Calculated properties

| Formula | Symmetry | System | Functional | Result |
|---|---|---|---|---|
| ordered Al₀.₅In₀.₅O | I4mm | - | evGW0@r²SCAN | computed band gap E_g 4.03 eV |
| magnesium zinc tin oxide (Mg₃Zn₃SnO₈) | C2/m | - | PBEsol | V/N 10.5 Å3/atom |
| ordered Cd₀.₈Zn₀.₂S | R3m | - | PBEsol | lowest q = 0 optical phonon frequency ν_opt (minus sign if imaginary) 30.04 1/cm |
| Al₂Ga₂As₃Sb | Cmm2 | uniaxial strain ε = +2% along [010] | r2SCAN | strain energy E_s 3.162 meV atom⁻¹; uniaxial stress (tension positive) 2.059 GPa |